{"compound": "tetragonal Mn₃ReGa₄Si₄", "space_group": "I4mm", "method": "LDA", "remark": "doubtful: it includes the strain energy of another functional's geometry", "mixing energy relative to ReGaSi and MnGaSi in the P4/nmm structure [meV atom⁻¹]": 21.36}